{"formula": "ordered Al0.5In0.5N", "sg": "No. 26", "xc": "PET-OMAD-S (machine-learned potential)", "arithmetic mean of the Voigt and Reuss shear moduli [GPa]": 75.40, "Young's modulus (Voigt–Reuss–Hill average) [GPa]": 195.6, "VRH Poisson's ratio": 0.297, "hardness (Vickers, empirical estimate) [GPa]": 11.39, "longitudinal sound speed in the polycrystalline material [km/s]": 6.879, "polycrystalline transverse sound velocity [km/s]": 3.697}
{"formula": "B2 Bi1 K1 O6", "sg": "No. 148", "xc": "DFT (PBEsol)", "arithmetic mean of the Voigt and Reuss shear moduli [GPa]": 28.67, "Young's modulus (Voigt–Reuss–Hill average) [GPa]": 72.54, "C11 [GPa]": 136.2, "C12 [GPa]": 33.00, "C13 [GPa]": 30.41}
{"formula": "ordered In0.25Ga0.75As0.5Sb0.25P0.25", "sg": "No. 6", "xc": "SG4", "arithmetic mean of the Voigt and Reuss shear moduli [GPa]": 33.31, "Young's modulus (Voigt–Reuss–Hill average) [GPa]": 84.88, "frequency of the highest optical mode at Γ in the computed cell [cm^-1]": 318.1, "mixing enthalpy with respect to Amm2 InGa3As2Sb2 and Amm2 InGa3As2P2 [meV atom⁻¹]": 24.22, "VRH Poisson's ratio": 0.274, "hardness (Vickers, empirical estimate) [GPa]": 5.029}
{"formula": "CuAlSn2O6", "sg": "R3", "xc": "MACE-MPA-0 (machine-learned potential)", "arithmetic mean of the Voigt and Reuss shear moduli [GPa]": 64.77, "Young's modulus (Voigt–Reuss–Hill average) [GPa]": 171.9, "C11 [GPa]": 294.9, "C12 [GPa]": 151.8, "C13 [GPa]": 99.08, "C33 [GPa]": 228.6}
{"formula": "Br6 Cd2 In1 Na1", "sg": "No. 146", "xc": "MACE-MPA-0 (machine-learned potential)", "arithmetic mean of the Voigt and Reuss shear moduli [GPa]": 5.89, "Young's modulus (Voigt–Reuss–Hill average) [GPa]": 16.21, "C11 [GPa]": 31.54, "C12 [GPa]": 21.37, "C13 [GPa]": 15.68, "C33 [GPa]": 28.64}
{"formula": "Cu2 Na2 Te4 Zr1", "sg": "No. 12", "xc": "SevenNet-0 (machine-learned potential)", "arithmetic mean of the Voigt and Reuss shear moduli [GPa]": 5.36, "Young's modulus (Voigt–Reuss–Hill average) [GPa]": 15.25, "VRH Poisson's ratio": 0.422, "longitudinal sound speed in the polycrystalline material [km/s]": 2.706, "polycrystalline transverse sound velocity [km/s]": 0.991, "elastic-constant Debye temperature T_D [K]": 112.8}
{"formula": "Ba2 O2 Sb2 Te3", "sg": "No. 12", "xc": "MACE-MPA-0 (machine-learned potential)", "arithmetic mean of the Voigt and Reuss shear moduli [GPa]": 17.79, "Young's modulus (Voigt–Reuss–Hill average) [GPa]": 44.75, "frequency of the highest optical mode at Γ in the computed cell [cm^-1]": 572.2, "VRH Poisson's ratio": 0.258, "longitudinal sound speed in the polycrystalline material [km/s]": 3.106, "polycrystalline transverse sound velocity [km/s]": 1.775}
{"formula": "BeCd3SeTe3", "sg": "P3m1", "xc": "PET-OMAD-S+D3(BJ) (machine-learned potential)", "arithmetic mean of the Voigt and Reuss shear moduli [GPa]": 15.84, "Young's modulus (Voigt–Reuss–Hill average) [GPa]": 42.98, "C11 [GPa]": 66.88, "C12 [GPa]": 38.93, "C13 [GPa]": 35.24, "C33 [GPa]": 101.6}
{"formula": "Co1 Hf8 Rh1 Zn2", "sg": "No. 139", "xc": "MACE-MPA-0 (machine-learned potential)", "arithmetic mean of the Voigt and Reuss shear moduli [GPa]": 48.63, "Young's modulus (Voigt–Reuss–Hill average) [GPa]": 129.4, "frequency of the highest optical mode at Γ in the computed cell [cm^-1]": 162.5, "mixing enthalpy with respect to P4/mmm Hf4RhZn and P4/mmm Hf4CoZn [meV atom⁻¹]": 5.350, "VRH Poisson's ratio": 0.330, "longitudinal sound speed in the polycrystalline material [km/s]": 3.912}
{"formula": "Ga1 Ir1 La2 Sb1", "sg": "No. 123", "xc": "MACE-MPA-0 (machine-learned potential)", "arithmetic mean of the Voigt and Reuss shear moduli [GPa]": 26.54, "Young's modulus (Voigt–Reuss–Hill average) [GPa]": 70.12, "C11 [GPa]": 104.6, "C12 [GPa]": 44.03, "C13 [GPa]": 29.33, "C33 [GPa]": 183.6}
{"formula": "Rh1 W4", "sg": "No. 166", "xc": "MACE-MPA-0 (machine-learned potential)", "arithmetic mean of the Voigt and Reuss shear moduli [GPa]": 90.07, "Young's modulus (Voigt–Reuss–Hill average) [GPa]": 242.3, "C11 [GPa]": 403.9, "C12 [GPa]": 216.1, "C13 [GPa]": 173.1, "C33 [GPa]": 414.5}
{"formula": "Ca1 Se3 Sr2", "sg": "No. 164", "xc": "MACE-MPA-0 (machine-learned potential)", "arithmetic mean of the Voigt and Reuss shear moduli [GPa]": 29.39, "Young's modulus (Voigt–Reuss–Hill average) [GPa]": 72.33, "C11 [GPa]": 82.03, "C12 [GPa]": 24.07, "C13 [GPa]": 28.46, "C33 [GPa]": 76.71}
{"formula": "Hg1 Na2 Se4 Sn1", "sg": "No. 82", "xc": "SevenNet-0 (machine-learned potential)", "arithmetic mean of the Voigt and Reuss shear moduli [GPa]": 6.33, "Young's modulus (Voigt–Reuss–Hill average) [GPa]": 17.50, "C11 [GPa]": 36.96, "C12 [GPa]": 21.96, "C13 [GPa]": 22.07, "C33 [GPa]": 24.20}
{"formula": "Al1 Pd2 Sr1", "sg": "No. 194", "xc": "SevenNet-l3i5 (machine-learned potential)", "arithmetic mean of the Voigt and Reuss shear moduli [GPa]": 22.18, "Young's modulus (Voigt–Reuss–Hill average) [GPa]": 59.71, "C11 [GPa]": 112.4, "C12 [GPa]": 60.52, "C13 [GPa]": 44.06, "C33 [GPa]": 77.46}
{"formula": "SrZn2O3", "sg": "Immm", "xc": "rigid-ion Morse (force field)", "arithmetic mean of the Voigt and Reuss shear moduli [GPa]": 59.77, "Young's modulus (Voigt–Reuss–Hill average) [GPa]": 154.6, "VRH Poisson's ratio": 0.293, "longitudinal sound speed in the polycrystalline material [km/s]": 5.784, "polycrystalline transverse sound velocity [km/s]": 3.129, "elastic-constant Debye temperature T_D [K]": 453.2}
{"formula": "Hg4SSeTe2", "sg": "R3m", "xc": "MACE-MPA-0 (machine-learned potential)", "arithmetic mean of the Voigt and Reuss shear moduli [GPa]": 14.42, "Young's modulus (Voigt–Reuss–Hill average) [GPa]": 38.45, "C11 [GPa]": 62.24, "C12 [GPa]": 29.35, "C13 [GPa]": 23.28, "C33 [GPa]": 68.86}